tetragonal Cs4Ag2O (cesium silver oxide) (I4/mmm); DFT-PBE; calculated band gap 0.65 eV